Calculated properties

compound	symmetry	system	method	remark	result
ordered Hf$_{0.25}$Zr$_{0.75}$WN	I4mm	-	r2SCAN	-	D(E) averaged from about 0.4 eV below to about 0.4 eV above E$_{F}$ 0.399 states/eV per atom
PtPdLa$_{4}$Si$_{6}$	C2	-	HSEsol	-	D(E) averaged from about 0.4 eV below to about 0.4 eV above E$_{F}$ 0.349 states/eV per atom; E$_{mix}$ (ref. La$_{2}$PdSi$_{3}$ and La$_{2}$PtSi$_{3}$, both Imm2) -0.772 meV/atom
BaPt2Au3	Cmmm	-	HSE12s	-	D(E) averaged from about 0.4 eV below to about 0.4 eV above E$_{F}$ 0.224 states/eV per atom; maximum phonon frequency at Γ (simulation cell) 179.1 cm⁻¹; E$_{mix}$ (ref. BaPt$_{5}$ and BaAu$_{5}$, both P6/mmm) -62.01 meV/atom
W4SSe7	P3m1	-	LDA	-	D(E) averaged from about 0.4 eV below to about 0.4 eV above E$_{F}$ 0.477 states/eV per atom
Al$_{2}$PtRu	P4/mmm	-	optB88-vdW	-	D(E) averaged from about 0.4 eV below to about 0.4 eV above E$_{F}$ 0.208 states/eV per atom
Ba6InGaO10	I-42m	-	WC	-	D(E) averaged from about 0.4 eV below to about 0.4 eV above E$_{F}$ 1.031 states/eV per atom
NiNbB$_{4}$	Cmmm	-	HSE06	-	D(E) averaged from about 0.4 eV below to about 0.4 eV above E$_{F}$ 0.268 states/eV per atom
Sc$_{5}$LaN$_{6}$	P-3m1	-	BEEF-vdW	-	D(E) averaged from about 0.4 eV below to about 0.4 eV above E$_{F}$ 0.065 states/eV per atom
NiRh$_{2}$CoLa$_{2}$	C2/m	-	r2SCAN	-	D(E) averaged from about 0.4 eV below to about 0.4 eV above E$_{F}$ 0.830 states/eV per atom; Voigt–Reuss–Hill shear modulus 33.63 GPa; Young's modulus (Voigt–Reuss–Hill average) 92.97 GPa; maximum phonon frequency at Γ (simulation cell) 233.3 cm⁻¹; E$_{mix}$ (ref. La$_{2}$Rh$_{3}$Ni and La$_{2}$Co$_{3}$Ni, both R-3m) 38.92 meV/atom; Hill-averaged Poisson ratio 0.382
AgPt$_{2}$B	Cmmm	-	HSE12s	-	D(E) averaged from about 0.4 eV below to about 0.4 eV above E$_{F}$ 0.253 states/eV per atom
InNiPtSc	I-4m2	-	LDA	-	D(E) averaged from about 0.4 eV below to about 0.4 eV above E$_{F}$ 0.592 states/eV per atom
Ru$_{2}$AlTi	C2/m	-	GAM	-	D(E) averaged from about 0.4 eV below to about 0.4 eV above E$_{F}$ 0.689 states/eV per atom
Rh$_{3}$Ti	R-3m	-	optB88-vdW	-	D(E) averaged from about 0.4 eV below to about 0.4 eV above E$_{F}$ 0.903 states/eV per atom
Zr$_{2}$VSe$_{6}$	P-31m	-	rVV10	-	D(E) averaged from about 0.4 eV below to about 0.4 eV above E$_{F}$ 0.487 states/eV per atom; near-E$_{F}$ spin polarization 70.28 %; Voigt–Reuss–Hill shear modulus 20.43 GPa; Young's modulus (Voigt–Reuss–Hill average) 51.95 GPa; C11 96.99 GPa; C12 25.72 GPa
Nb4TaW	P2/m	-	HSE06	-	D(E) averaged from about 0.4 eV below to about 0.4 eV above E$_{F}$ 0.988 states/eV per atom; maximum phonon frequency at Γ (simulation cell) 216.1 cm⁻¹
AgPd	Pmma	-	LDA	-	D(E) averaged from about 0.4 eV below to about 0.4 eV above E$_{F}$ 0.654 states/eV per atom
La$_{3}$As$_{2}$Se	C2/m	-	LDA	-	D(E) averaged from about 0.4 eV below to about 0.4 eV above E$_{F}$ 0.320 states/eV per atom
AgInAu$_{2}$Sr$_{2}$	P1	-	AM05	-	D(E) averaged from about 0.4 eV below to about 0.4 eV above E$_{F}$ 0.509 states/eV per atom; E$_{mix}$ (ref. SrAuAg and SrAuIn, both C2/m) 10.28 meV/atom
BaMgAl3	F222	-	OFR2	-	D(E) averaged from about 0.4 eV below to about 0.4 eV above E$_{F}$ 0.367 states/eV per atom
PbSnHf$_{4}$As$_{6}$	I-42m	(100)-plane biaxial strain: +0.8%	r2SCAN	doubtful	D(E) averaged from about 0.4 eV below to about 0.4 eV above E$_{F}$ 0.391 states/eV per atom
TiZr$_{3}$Hf$_{2}$N$_{6}$	P-62m	-	LDA	-	D(E) averaged from about 0.4 eV below to about 0.4 eV above E$_{F}$ 0.294 states/eV per atom
Zn$_{2}$Ba	P6/mmm	-	r2SCAN	-	D(E) averaged from about 0.4 eV below to about 0.4 eV above E$_{F}$ 0.792 states/eV per atom; directionally averaged bare plasma frequency 4.732 eV; unscreened plasma energy in the basal plane 4.846 eV; free-carrier plasma energy in the c direction 4.496 eV; direction-averaged resistivity scaling figure of merit (ρ$_{0λ}$) 14.68 10⁻¹⁶ Ω m²; product of resistivity and electron mean free path in the ab plane 15.38 10⁻¹⁶ Ω m²
ZrSc$_{2}$Ba$_{3}$O$_{9}$	P-3m1	biaxially strained by +4.5% in the (11-20) plane, cell otherwise fixed	rMS-RPBEl	-	D(E) averaged from about 0.4 eV below to about 0.4 eV above E$_{F}$ 0.819 states/eV per atom
Mn$_{3}$V$_{6}$Ti$_{2}$Hf	Immm	-	PBEsol	-	D(E) averaged from about 0.4 eV below to about 0.4 eV above E$_{F}$ 1.032 states/eV per atom; Voigt–Reuss–Hill shear modulus 54.12 GPa; Young's modulus (Voigt–Reuss–Hill average) 148.3 GPa; maximum phonon frequency at Γ (simulation cell) 308.6 cm⁻¹; E$_{mix}$ (ref. TiV$_{2}$Mn and HfV$_{2}$Mn, both Immm) 3.856 meV/atom; Hill-averaged Poisson ratio 0.370
Pt$_{2}$WSnS$_{4}$Se$_{4}$	C2/m	-	GAM	-	D(E) averaged from about 0.4 eV below to about 0.4 eV above E$_{F}$ 0.336 states/eV per atom
TaVC2	P4/mmm	-	r²SCAN+rVV10	-	D(E) averaged from about 0.4 eV below to about 0.4 eV above E$_{F}$ 0.490 states/eV per atom
Ru$_{4}$Nb$_{5}$Hf$_{3}$	I4/mmm	-	r²SCAN+D3(BJ)-ATM+SOC	-	D(E) averaged from about 0.4 eV below to about 0.4 eV above E$_{F}$ 0.704 states/eV per atom
ordered Ti$_{0.25}$Zr$_{0.75}$S$_{0.25}$Se$_{1.75}$	P3m1	biaxially strained by +1% in the (0001) plane, cell otherwise fixed	LDA	-	D(E) averaged from about 0.4 eV below to about 0.4 eV above E$_{F}$ 0.257 states/eV per atom; strain energy 1.919 meV/atom; average in-plane stress (tensile positive) 1.383 GPa
La$_{6}$N$_{4}$SO	C2/m	-	HSE06	-	D(E) averaged from about 0.4 eV below to about 0.4 eV above E$_{F}$ 0.198 states/eV per atom
NiTe$_{5}$	P2/m	-	SOGGA	-	D(E) averaged from about 0.4 eV below to about 0.4 eV above E$_{F}$ 0.480 states/eV per atom
Ba2Sr2Zn4Si3Ge	I4mm	-	PBEsol	doubtful	D(E) averaged from about 0.4 eV below to about 0.4 eV above E$_{F}$ 0.204 states/eV per atom
Co2Ni2Ga3Hg	Fmmm	-	rev-vdW-DF2	-	D(E) averaged from about 0.4 eV below to about 0.4 eV above E$_{F}$ 0.627 states/eV per atom; near-E$_{F}$ spin polarization -11.14 %; highest spin magnetic moment among all atomic sites 0.696 Bohr magnetons